Computed values

According to r²SCAN, a trigonal Ni2Rh3Pt10Ag3(0001) slab (space group P-3m1) has an E_vac − EF of 4.83 eV.